compound & space group & system & theory & remark & combined contribution of all hydrogen atoms to the net spin magnetisation [electrons] & combined contribution of all nitrogen atoms to the net spin magnetisation [electrons] & combined contribution of all oxygen atoms to the net spin magnetisation [electrons] & combined contribution of all silicon atoms to the net spin magnetisation [electrons] \\
\hline
disilicon dinitride oxide & No. 36 & nitrogen-on-oxygen antisite defect next to an interstitial hydrogen atom, -1 charge state, S = 1/2, symmetry close to Cs & DD-PBE0 on HSE06 geometries & this charge is never the stable one & 0.08 & 0.29 & 0.09 & 0.53 \\